Computed values

1. C49 HfSi2, point defect V_Si[0] (next to 4 Hf and 4 Si), 30-atom simulation cell: r2SCAN DOS near E_F (about ±0.4 eV) 0.233 states/eV per atom
2. Ni2B [I4/mcm, No. 140], (101) facet, film thickness 8.0 Å: vdW-DF-cx (remark: doubtful: it includes the strain energy of another functional's geometry) γ_surf 2.80 J/m2
3. β-Si3N4 [P63/m, No. 176], (0001) facet, film thickness 4.3 Å: HSE06@PBE calculated lowest direct band-gap energy E_dir 2.827 eV; vs experimental value: bulk Si3N4 (c (cubic), Fd-3m): band gap 4.8 eV
4. HfZrO4 [Pmmn, No. 59], (100) facet, film thickness 7.2 Å: PBE γ_surf 0.91 J/m2